Calculated properties

| Compound | Case | Method | Remark | Result |
|---|---|---|---|---|
| gaseous GaMe(NH3) | name: ammine(methyl)gallium | ωB97M-V without VV10//ωB97X-D3(BJ) | not checked against measurements | mean electronic polarisability at zero frequency 11.0 Å3 |
| otherwise H-saturated Ge(110) | reaction GeH3C4H9(g) → GeH2C4H9* + H* (dissociative adsorption) at two bonded surface atoms (bare Ge and bare Ge), A = 1.36 nm² per surface cell | transition-state theory on r2SCAN+rVV10 | this method missed its lab check on barriers | log10(k/s⁻¹) from the adsorbed state at 300 °C 6.8; log10(k/s⁻¹) from the adsorbed state at 400 °C 7.7; log10(k/s⁻¹) from the adsorbed state at 500 °C 8.3 |
| Si(100)-(2×1), with one H on each dimer atom | etch step (*Si)2(*SiH)SiH + H2(g) → (*Si)2SiH2 + *SiH2 (H2 breaking the Si-Si dimer bond), 1.18 nm² cell | rev-vdW-DF2//r2SCAN+rVV10 | not checked against measurements | adsorption energy of the unreacted molecule (negative = exothermic) -0.04 eV; ΔE from the separated reactants to the product -0.17 eV |
| clean Cu(110) surface after uptake of 11.2 O atoms/nm² | surface area of 0.72 nm² per cell | r2SCAN+rVV10 | a rebuilt layer, which a real surface needn't reach; from a provisional projection; r2SCAN+rVV10's magnetism here may be an artefact | pre-modification mean ICOHP of the Cu-Cu back bonds that survive, at surface Cu that becomes bonded to 1 added O -0.82 eV; ⟨ICOHP⟩ of intact Cu–Cu backbonds, after modification, surface Cu with 1 added O -0.79 eV |
| bare (110) face of RuAl | surface Ru atom (bonded to 6 Al and 4 Ru, and to 2 Cl of the adsorbate; 0.2 Å above the adsorbate-free surface's top heavy atom) beside reacted SiCl4 (split into Cl2Si (on Ru) and 2 × Cl (on Al and Ru)), θ = 1.00 nm⁻² | PBEsol ΔSCF on r2SCAN+rVV10 geometries | its lab check passed, but had no case like this; other products may be lower | Ru 3d5/2 BE shift from the substrate signal 0.20 eV |
| 3-atom Ru cluster on the bare MgO(100) surface | unreacted adsorbed state | rev-vdW-DF2 | the same calculation in r2SCAN+rVV10 missed its lab check; its magnetic state differs between methods | energy of the heaped or upright form less the flat-lying form -0.73 eV |
| gaseous CoF(CO)3 | name: tricarbonylfluorocobalt | binary-encounter-Bethe (BEB) theory on Hartree-Fock orbitals with an ωB97M-V threshold | not checked against measurements; Hartree-Fock's electronic state may differ from DFT's; a ground state's spin is unsure | total ionization cross section at an incident electron energy of 10 eV 0.0870 Å²; total ionization cross section at an incident electron energy of 12 eV 0.225 Å²; total ionization cross section at an incident electron energy of 15 eV 0.474 Å²; total ionization cross section at an incident electron energy of 20 eV 1.56 Å²; total ionization cross section at an incident electron energy of 30 eV 4.74 Å²; total ionization cross section at an incident electron energy of 50 eV 8.30 Å² |
| amorphous WO₃ with 4.1 OH/nm² (model of the native oxide on W) | reaction O-H* + MoO2Cl2 → O-MoOCl2(OH)*, in-plane cell area 1.46 nm², pressure of the gas 10 Pa | transition-state theory on HSE06-D3(BJ)//r2SCAN+rVV10 | r2SCAN+rVV10 missed its lab check on sticking probabilities; one patch of a glass that a learned potential made; the product can fall back, so it assumes a further step that takes 1 s; with estimated vibrations | log10(r_net / s⁻¹) per site at 150 °C, competing reactions neglected -3.6; log10(r_net / s⁻¹) per site at 250 °C, competing reactions neglected -5.5; log10(r_net / s⁻¹) per site at 350 °C, competing reactions neglected -6.9; log10(r_net / s⁻¹) per site at 450 °C, competing reactions neglected -7.8 |
| acid-base equilibrium [WO₃(H₃SiO₄)]⁻ + H₂O ⇌ H⁺ + [WO₃(H₂SiO₄)(H₂O)]²⁻ in water | ligand, in any protonation state: silicate | r2SCAN-D4/SMD//B3LYP-D4 with 12 explicit outer waters | the same calculation in ωB97M-V/SMD missed its lab check; the method's mean absolute error on like measurements is 2.6 log units | pK_a at 25 °C 13.2 |
| Ba-doped, O-deficient anatase TiO₂ (1 Ba_Ti + 1 V_O in 12 f.u.) | most stable of the configurations tested, unstressed, P1 space group, axes in the ideal anatase setting with a ≤ b | LDA | not checked against measurements; the anatase cell is partly reconstructed; includes local shifts around the defects | mean Ti polar displacement along the a axis 0.057 angstrom; average polar shift of Ti in the b direction 0.002 angstrom; average Ti polar off-centering along c 0.041 angstrom |
| hydroxylated monoclinic HfO2(-111), with 2.3 terminal OH and 2.3 bridging OH per nm² | C atom (bonded to 3 C and Ru; one of 3 alike) of intact adsorbed (2,4-dimethylpentadienyl)(ethylcyclopentadienyl)ruthenium, coverage 0.76 per nm² | HSE06 ΔSCF on r2SCAN+rVV10 geometries | not checked against measurements | core-level C 1s binding-energy shift (relative to C bonded to 3 C and Ru in gaseous Ru(EtCp)(dmpd), 1.43, 1.43, 1.50 and 2.15 Å from its heavy neighbours) 0.00 eV |
| antipolar o-Hf₀.₅Zr₀.₅O₂ (211) film (Pbca, freestanding, 5 cation layers thick) | hkl relative to a 10.0 Å × 5.2 Å × 5.1 Å cell, alternating Hf and Zr cation planes, each surface covered with 4 H₂O per 90 Å² cell | one-shot HSE06 on r2SCAN+rVV10 orbitals and geometries | not checked against measurements; sensitive to the arrangement of H | change in ionization potential relative to the bare film (from the bulk VBM, averaged over both surfaces) -0.88 eV |